crystal  case  theory  remark  result
amorphous 1:1:4 indium-gallium-zinc oxide  In atom (bonded to 5 O; 3.80 Å from the defect) at an O vacancy with one H 4.2 Å away (charge -1; as H on metal; the missing O was bonded to 1 In and 3 Zn; the metals nearest to the vacant site are Ga at 1.5 Å, In at 1.8 Å, Zn at 2.5 Å, Zn at 2.6 Å and Zn at 3.3 Å)  DFT (r2SCAN)  such values missed their lab check, which had only other elements; a learned potential made the glass; metals trap two of the electrons, and in HSE06 such forms are almost never as stable as charge +1  ¹¹⁵In quadrupole coupling C_Q (eQV_zz/h) -52 MHz; asymmetry parameter of the nuclear quadrupole interaction 0.74
clean rutile GeO₂ (110) surface  ordered monolayer of the alcohol C18H38O (R-OH → RO* + H*, R = octadecyl, H* on a surface anion), 3.74 molecules/nm², 2 per cell  optB88-vdW on rev-vdW-DF2 geometries  not checked against measurements; sensitive to the slab's thickness; protons moved, so the layer isn't quite the equation's product  ΔE_rxn per molecule (vs uncoated surface + gas, negative if favourable) -3.56 eV